## NiRuSbO6 (space group #163)
r2SCAN+U results
maximum phonon frequency: 695 cm^-1
mean vibrational frequency: 392 cm^-1
Debye temperature from the mean phonon frequency: 752 K
width of the largest phonon bandgap: 36 cm^-1
E_ZPE: 72.9 meV atom⁻¹
constant-volume specific heat capacity at 298 K: 0.434 J/g·K

## (H3O)BF4 (space group P-1)
r2SCAN+rVV10 results
remark: without LO-TO splitting
maximum zone-center phonon frequency (no LO-TO splitting): 3277 cm^-1

## La2IrCuAs2O2 (space group #115)
r2SCAN results
remark: has imaginary modes
lowest phonon frequency ω_min (imaginary shown as negative): -26 cm^-1
maximum phonon frequency: 499 cm^-1

## K2ThSeS2 (space group #12), at 600 K
r2SCAN+rVV10 results
phonon frequency below which 50% of the heat is carried for a grain size of 100 nm: 43 cm^-1
phonon frequency below which 90% of the heat is carried for a grain size of 100 nm: 145 cm^-1